First-principles data

zinc-blende AlAs (space group #216), under an applied pressure of 3 GPa; DFT (PBEsol); isotropic Poisson ratio (VRH): 0.299; speed of sound (longitudinal, polycrystalline): 5.984 km s⁻¹; aggregate shear-wave velocity V_S: 3.205 km s⁻¹; Debye temperature (elastic): 380.0 K [experiment: AlAs (F-43m) at ambient pressure: longitudinal speed of sound = 5.7 km/s (approximate, derived from GaAs/AlAs superlattice line frequencies with elastic model, along growth axis, Raman folded acoustic phonons); AlAs (cubic, F-43m) at ambient pressure: Debye temperature = 417 K (300 K); AlAs (zincblende, F-43m) at ambient pressure: Poisson's ratio = 0.26]
HfPt7 (space group #225); HSE06 hybrid DFT; isotropic Poisson ratio (VRH): 0.368; speed of sound (longitudinal, polycrystalline): 4.163 km s⁻¹; aggregate shear-wave velocity V_S: 1.903 km s⁻¹; Debye temperature (elastic): 255.4 K
Sr2HfAlO6 (space group #225); r2SCAN meta-GGA; isotropic Poisson ratio (VRH): 0.261; speed of sound (longitudinal, polycrystalline): 6.856 km s⁻¹; aggregate shear-wave velocity V_S: 3.899 km s⁻¹; Debye temperature (elastic): 559.1 K
MgY3O (space group #221); DFT (PBEsol); isotropic Poisson ratio (VRH): 0.218; speed of sound (longitudinal, polycrystalline): 5.506 km s⁻¹; aggregate shear-wave velocity V_S: 3.305 km s⁻¹; Debye temperature (elastic): 389.4 K
LiYAuTl (space group F-43m); DFT-LDA; isotropic Poisson ratio (VRH): 0.293; speed of sound (longitudinal, polycrystalline): 3.690 km s⁻¹; aggregate shear-wave velocity V_S: 1.995 km s⁻¹; Debye temperature (elastic): 248.2 K
CsI (space group Fm-3m); DFT (PBEsol); isotropic Poisson ratio (VRH): 0.307; speed of sound (longitudinal, polycrystalline): 2.035 km s⁻¹; aggregate shear-wave velocity V_S: 1.074 km s⁻¹; Debye temperature (elastic): 93.48 K [experiment: CsI (CsCl structure, Pm-3m): longitudinal speed of sound = 2.212 km/s (polycrystal, derived from elastic constants and density, VRH average); CsI (CsCl type, Pm-3m): Poisson's ratio = 0.255 (286 K, Hill average from single-crystal constants, ultrasonic pulse), transverse speed of sound = 1.276 km/s (286 K, Hill average from single-crystal constants, ultrasonic pulse), Debye temperature = 127 K (298 K)]
MgPtPdSn (space group #47); DFT (PBEsol); isotropic Poisson ratio (VRH): 0.378; speed of sound (longitudinal, polycrystalline): 4.120 km s⁻¹; aggregate shear-wave velocity V_S: 1.826 km s⁻¹; Debye temperature (elastic): 240.5 K
FeWF6 (space group #225); DFT (PBEsol); isotropic Poisson ratio (VRH): 0.375; speed of sound (longitudinal, polycrystalline): 5.125 km s⁻¹; aggregate shear-wave velocity V_S: 2.292 km s⁻¹; Debye temperature (elastic): 307.2 K
Mn5NiSn2N2 (space group #139); DFT (PBEsol) (remark: doubtful); isotropic Poisson ratio (VRH): 0.231; speed of sound (longitudinal, polycrystalline): 5.488 km s⁻¹; aggregate shear-wave velocity V_S: 3.245 km s⁻¹; Debye temperature (elastic): 474.7 K
Ni2MnCu (space group #15); DFT (PBEsol) (remark: not the ground state); isotropic Poisson ratio (VRH): 0.313; speed of sound (longitudinal, polycrystalline): 5.623 km s⁻¹; aggregate shear-wave velocity V_S: 2.933 km s⁻¹; Debye temperature (elastic): 437.1 K
LiCaIrH6 (space group #216); DFT (PBEsol); isotropic Poisson ratio (VRH): 0.251; speed of sound (longitudinal, polycrystalline): 4.279 km s⁻¹; aggregate shear-wave velocity V_S: 2.467 km s⁻¹; Debye temperature (elastic): 388.5 K
RuIr7 (space group #225); HSE06 hybrid DFT; isotropic Poisson ratio (VRH): 0.213; speed of sound (longitudinal, polycrystalline): 5.952 km s⁻¹; aggregate shear-wave velocity V_S: 3.595 km s⁻¹; Debye temperature (elastic): 492.2 K